Calculated properties

crystal & symmetry & method & result \\
\hline
Y3SbO3 & C2/m & r²SCAN & root-mean-square displacement of yttrium atoms along a at 298 K 0.077 Å; b-axis RMS displacement of Y at 298 K 0.071 Å; 298 K rms displacement ⟨u_c²⟩^(1/2) of yttrium atoms 0.084 Å; root-mean-square displacement of antimony atoms along a at 298 K 0.081 Å; b-axis RMS displacement of Sb at 298 K 0.081 Å; 298 K rms displacement ⟨u_c²⟩^(1/2) of antimony atoms 0.084 Å \\
orthorhombic BaLaGaO4 & No. 19 & r²SCAN & root-mean-square displacement of gallium atoms along a at 298 K 0.068 Å; b-axis RMS displacement of Ga at 298 K 0.075 Å; 298 K rms displacement ⟨u_c²⟩^(1/2) of gallium atoms 0.066 Å; root-mean-square displacement of oxygen atoms along a at 298 K 0.099 Å; b-axis RMS displacement of O at 298 K 0.104 Å; 298 K rms displacement ⟨u_c²⟩^(1/2) of oxygen atoms 0.100 Å \\
orthorhombic erbium cobaltite & - & r2SCAN+U & root-mean-square displacement of oxygen atoms along a at 298 K 0.066 Å; b-axis RMS displacement of O at 298 K 0.067 Å; 298 K rms displacement ⟨u_c²⟩^(1/2) of oxygen atoms 0.066 Å \\
monoclinic Y2NiPdO6 & No. 14 & r2SCAN+U & root-mean-square displacement of palladium atoms along a at 298 K 0.054 Å; b-axis RMS displacement of Pd at 298 K 0.051 Å; 298 K rms displacement ⟨u_c²⟩^(1/2) of palladium atoms 0.053 Å; root-mean-square displacement of oxygen atoms along a at 298 K 0.077 Å; b-axis RMS displacement of O at 298 K 0.074 Å; 298 K rms displacement ⟨u_c²⟩^(1/2) of oxygen atoms 0.079 Å \\
Y2NiMnO6 & P21/c & r2SCAN+U & root-mean-square displacement of yttrium atoms along a at 298 K 0.067 Å; b-axis RMS displacement of Y at 298 K 0.061 Å; 298 K rms displacement ⟨u_c²⟩^(1/2) of yttrium atoms 0.067 Å; root-mean-square displacement of nickel atoms along a at 298 K 0.062 Å; b-axis RMS displacement of Ni at 298 K 0.061 Å; 298 K rms displacement ⟨u_c²⟩^(1/2) of nickel atoms 0.059 Å \\
trigonal Li2MnF6 (lithium hexafluoromanganate(IV)) & No. 164 & r2SCAN+U & 298 K rms displacement ⟨u_c²⟩^(1/2) of lithium atoms 0.163 Å; rms thermal displacement of Li atoms normal to the c axis at 298 K 0.123 Å; 298 K rms displacement ⟨u_c²⟩^(1/2) of manganese atoms 0.079 Å; rms thermal displacement of Mn atoms normal to the c axis at 298 K 0.075 Å; 298 K rms displacement ⟨u_c²⟩^(1/2) of fluorine atoms 0.103 Å; rms thermal displacement of F atoms normal to the c axis at 298 K 0.101 Å \\
orthorhombic Pr2ZrS5 & No. 62 & r²SCAN & root-mean-square displacement of sulfur atoms along a at 298 K 0.091 Å; b-axis RMS displacement of S at 298 K 0.082 Å; 298 K rms displacement ⟨u_c²⟩^(1/2) of sulfur atoms 0.083 Å \\
Ba4BiSbO & I4mm & r2SCAN+rVV10 & 298 K rms displacement ⟨u_c²⟩^(1/2) of oxygen atoms 0.142 Å; rms thermal displacement of O atoms normal to the c axis at 298 K 0.103 Å \\
clinopyroxene calcium magnesium metasilicate & - & r²SCAN & root-mean-square displacement of calcium atoms along a at 298 K 0.100 Å; b-axis RMS displacement of Ca at 298 K 0.073 Å; 298 K rms displacement ⟨u_c²⟩^(1/2) of calcium atoms 0.081 Å; root-mean-square displacement of magnesium atoms along a at 298 K 0.073 Å; b-axis RMS displacement of Mg at 298 K 0.072 Å; 298 K rms displacement ⟨u_c²⟩^(1/2) of magnesium atoms 0.067 Å \\
B11 TiAu & P4/nmm & r²SCAN & 298 K rms displacement ⟨u_c²⟩^(1/2) of titanium atoms 0.069 Å; rms thermal displacement of Ti atoms normal to the c axis at 298 K 0.071 Å; 298 K rms displacement ⟨u_c²⟩^(1/2) of gold atoms 0.072 Å; rms thermal displacement of Au atoms normal to the c axis at 298 K 0.079 Å \\
tetragonal In2TeSe4 & No. 87 & r2SCAN+rVV10 & 298 K rms displacement ⟨u_c²⟩^(1/2) of indium atoms 0.094 Å; rms thermal displacement of In atoms normal to the c axis at 298 K 0.144 Å; 298 K rms displacement ⟨u_c²⟩^(1/2) of tellurium atoms 0.107 Å; rms thermal displacement of Te atoms normal to the c axis at 298 K 0.129 Å; 298 K rms displacement ⟨u_c²⟩^(1/2) of selenium atoms 0.122 Å; rms thermal displacement of Se atoms normal to the c axis at 298 K 0.120 Å \\
monoclinic PtIn & No. 12 & r²SCAN & root-mean-square displacement of platinum atoms along a at 298 K 0.089 Å; b-axis RMS displacement of Pt at 298 K 0.087 Å; 298 K rms displacement ⟨u_c²⟩^(1/2) of platinum atoms 0.085 Å; root-mean-square displacement of indium atoms along a at 298 K 0.085 Å; b-axis RMS displacement of In at 298 K 0.083 Å; 298 K rms displacement ⟨u_c²⟩^(1/2) of indium atoms 0.090 Å \\
trigonal Pr2O2Se (praseodymium oxyselenide) & No. 164 & r²SCAN & 298 K rms displacement ⟨u_c²⟩^(1/2) of praseodymium atoms 0.067 Å; rms thermal displacement of Pr atoms normal to the c axis at 298 K 0.068 Å; 298 K rms displacement ⟨u_c²⟩^(1/2) of oxygen atoms 0.078 Å; rms thermal displacement of O atoms normal to the c axis at 298 K 0.081 Å; 298 K rms displacement ⟨u_c²⟩^(1/2) of selenium atoms 0.072 Å; rms thermal displacement of Se atoms normal to the c axis at 298 K 0.081 Å \\
rhombohedral Mg2CoF6 & No. 146 & r2SCAN+U & 298 K rms displacement ⟨u_c²⟩^(1/2) of magnesium atoms 0.085 Å; rms thermal displacement of Mg atoms normal to the c axis at 298 K 0.087 Å; 298 K rms displacement ⟨u_c²⟩^(1/2) of cobalt atoms 0.094 Å; rms thermal displacement of Co atoms normal to the c axis at 298 K 0.078 Å; 298 K rms displacement ⟨u_c²⟩^(1/2) of fluorine atoms 0.101 Å; rms thermal displacement of F atoms normal to the c axis at 298 K 0.099 Å \\
tetragonal GaRuSbO6 & No. 102 & r²SCAN & 298 K rms displacement ⟨u_c²⟩^(1/2) of oxygen atoms 0.059 Å; rms thermal displacement of O atoms normal to the c axis at 298 K 0.072 Å \\
monoclinic Mn3(AsO4)2 (manganese(II) arsenate) & No. 14 & r2SCAN+U & root-mean-square displacement of manganese atoms along a at 298 K 0.100 Å; b-axis RMS displacement of Mn at 298 K 0.114 Å; 298 K rms displacement ⟨u_c²⟩^(1/2) of manganese atoms 0.094 Å; root-mean-square displacement of arsenic atoms along a at 298 K 0.075 Å; b-axis RMS displacement of As at 298 K 0.076 Å; 298 K rms displacement ⟨u_c²⟩^(1/2) of arsenic atoms 0.082 Å \\